Computed values

compound  space group  method  result
Mn5B6  Cmmm, No. 65  r²SCAN  Im ε_inter at ħω = 3 eV 14; Im ε_inter at ħω = 5 eV 8.5
NiGa2Al6  Immm, No. 71  r²SCAN  absorption cross section per unit volume of a small sphere in water from 400 to 700 nm 5.4 μm²/μm³; absorption cross section per unit volume of a small sphere in water from 700 to 1350 nm 5.7 μm²/μm³